{"compound": "MeSH adsorbed on Si(100)-(2×1), with one H on each dimer atom", "system": "coverage 0.85 per nm², intact", "method": "HSE06-D3//r2SCAN+rVV10", "remark": "not checked against measurements", "adsorption energy (negative if bound) [eV]": -0.34}
{"compound": "bare Rh(111) slab", "system": "surface Rh atom (bonded to 9 Rh, and to C of the adsorbate; 0.1 Å above the adsorbate-free surface's top heavy atom; one of 3 alike) beside reacted COS (split into CO (on Rh) and S (on Rh)), adsorbed at a surface density of 1.01 × 10¹⁴ per cm²", "method": "PBEsol ΔSCF on r2SCAN+rVV10 geometries", "remark": "its lab check passed, but had no case like this; other products may be lower", "core-level Rh 3d5/2 binding energy (from the Fermi level, calibrated to one measured line) [eV]": 306.88, "core-level Rh 3d5/2 binding-energy shift (relative to the substrate's own line) [eV]": -0.33}
{"compound": "electron-impact dissociative attachment of HfI2 gas forming HfI and I⁻", "method": "CCSD(T)//ωB97X-D3(BJ)", "remark": "not checked against measurements", "thermochemical threshold energy at 0 K [eV]": 0.75}
{"compound": "amorphous In-Ga-Zn-O (In:Ga:Zn = 3:1:2)", "system": "O atom (bonded to 1 Ga and 3 Zn; 2.96 Å from the defect) at interstitial H (charge -1; as H on metal; nearest metals Ga at 1.6 Å, In at 2.2 Å, Zn at 3.2 Å, Zn at 3.3 Å and Zn at 3.3 Å)", "method": "r2SCAN meta-GGA", "remark": "such values missed their lab check; a learned potential made the glass; usually not the lowest form at this charge; the sign means little, as η is near 1", "quadrupole coupling C_Q of ¹⁷O [MHz]": -3.76, "field-gradient asymmetry η": 0.94}
{"compound": "one HF molecule on free-standing monolayer h-BN with a triangular nine-atom hole (six B and three N) whose 9 rim atoms each carry one H", "system": "in its physisorption well on the way in", "method": "r2SCAN+rVV10", "largest displacement of an atom of the sheet [Å]": 0.39, "net spin moment [μB]": 0.00}
{"compound": "gaseous MoOCl(NH2)", "system": "name: amidochlorooxomolybdenum", "method": "CCSD(T)//ωB97X-D3(BJ)", "remark": "not checked against measurements", "anion vertical detachment energy [eV]": 1.63}
{"compound": "free-standing (0001) film of 4 cation layers cut from layered hexagonal (P63/mmc) GaN", "system": "indices based on a 3.3 × 3.3 × 4.7 Å unit cell, bare surfaces", "method": "one-shot HSE06 on r2SCAN+rVV10 orbitals and geometries", "remark": "not checked against measurements", "surface energy (mean of both faces) [J/m²]": 0.32, "energy relative to the bulk wurtzite (P63mc) phase [meV per cation]": 588.8, "energy of the crystal that it was cut from relative to the bulk wurtzite (P63mc) phase [meV per cation]": 494.8}
{"compound": "bare Mo(110)", "system": "Si atom (in ClH2Si; bonded to 2 H and Cl, and to 3 Mo of the surface) of the adsorbed product of the step SiH2Cl2 → SiH2Cl* + Cl*, coverage 0.89 per nm²", "method": "r2SCAN ΔSCF on r2SCAN+rVV10 geometries", "remark": "not checked against measurements; the product may have lower forms", "core-level Si 2p3/2 binding-energy shift (relative to Si bonded to 2 H and 2 Cl in gaseous SiH2Cl2, after adding the adsorbate-free surface's work function) [eV]": -3.86, "initial-state part of the Si 2p3/2 shift (relative to Si bonded to 2 H and 2 Cl in gaseous SiH2Cl2, after adding the adsorbate-free surface's work function) [eV]": -0.34, "final-state (screening) part of the Si 2p3/2 shift (relative to Si bonded to 2 H and 2 Cl in gaseous SiH2Cl2, after adding the adsorbate-free surface's work function) [eV]": -3.52}